Simulation summary

Task: estimate the r²SCAN result for the (112) surface plane of tetragonal ScCoPdIn (P4/nmm, #129).
Answer: E_surf 1.51 J/m2

Q: What does r²SCAN give for the (111) surface plane of orthorhombic Cu2O3 (Fdd2, #43)?
A: The E_surf is 0.88 J/m2.

Q: What does r²SCAN give for the (01-18) surface of TiNiGe (R3m) (no spin)?
A: The E_surf is 2.23 J/m2.

Task: estimate the r2SCAN+rVV10 result for the (210) surface plane of tetragonal Cr4Pd (I4/m, #87).
Answer: E_surf 2.34 J/m2

Q: What does r²SCAN give for the (11-26) surface plane of rhombohedral LaMoN3 (R3c, #161) (remark: may be polar)?
A: The E_surf is 1.41 J/m2.

Task: estimate the r²SCAN result for the (10-14) surface plane of hexagonal VN (P6_3/mmc, #194).
Answer: E_surf 3.02 J/m2

Q: What does r²SCAN give for the (100) surface plane of tetragonal NaMn2NS (P4mm, #99)?
A: The E_surf is 0.83 J/m2.

Task: estimate the r²SCAN result for the (11-20) surface plane of hexagonal Zr3O (P6_322, #182).
Answer: E_surf 1.87 J/m2

Q: What does r²SCAN give for the (210) surface plane of cubic Mn2TiAl (Fm-3m, #225)?
A: The E_surf is 1.91 J/m2.

Q: What does r2SCAN+rVV10 give for the (110) surface plane of wurtzite-derived Mg2SbN3?
A: The E_surf is 1.93 J/m2.

Q: What does GGA-PBEsol give for the (112) surface of TaPtAs (Pnma)?
A: The E_surf is 0.99 J/m2.

Task: estimate the r2SCAN+rVV10 result for the (101) surface plane of monoclinic ordered Ba0.25Sr0.75AgBi (P2/m, #10).
Answer: E_surf 0.75 J/m2

Task: estimate the r2SCAN+rVV10 result for the (101) surface plane of triclinic Cu7Ge8Sb5S24 (P1, #1) (remark: may be polar).
Answer: E_surf 0.42 J/m2

Q: What does r2SCAN+rVV10 give for the (10-17) surface of LiTi2Te4 (R-3m)?
A: The E_surf is 0.45 J/m2.

Q: What does r²SCAN give for the (130) surface plane of orthorhombic Hf3Zn11 (Immm, #71)?
A: The E_surf is 1.53 J/m2.

Task: estimate the r2SCAN+rVV10 result for the (110) surface plane of tetragonal PH4Br (P4/nmm, #129).
Answer: E_surf 0.40 J/m2

Task: estimate the GGA-PBEsol result for the (111) surface plane of cubic Ti5Ni8Ga3 (Pm-3m, #221) (treated as non-magnetic).
Answer: E_surf 2.11 J/m2

Q: What does r2SCAN+rVV10 give for the (130) surface of BNO4 (Pbcm)?
A: The E_surf is 0.16 J/m2.

Task: estimate the r²SCAN result for the (20-25) surface plane of rhombohedral Mn2Cu3Ga (R-3m, #166).
Answer: E_surf 1.84 J/m2

Task: estimate the r²SCAN result for the (11-1) surface plane of triclinic InVO4 (P-1, #2).
Answer: E_surf 0.64 J/m2

Task: estimate the r²SCAN result for the (100) surface plane of orthorhombic Na3Ni7Al6O24 (Amm2, #38).
Answer: E_surf 0.47 J/m2

Task: estimate the r²SCAN result for the (21-31) surface plane of rhombohedral Co4GaGe3 (R3, #146).
Answer: E_surf 1.50 J/m2

Q: What does r²SCAN give for the (112) surface plane of tetragonal Mo2Si (I4/mcm, #140)?
A: The E_surf is 2.48 J/m2.

Task: estimate the r2SCAN+rVV10 result for the (10-14) surface plane of rhombohedral CaMgTe2 (R-3m, #166).
Answer: E_surf 0.42 J/m2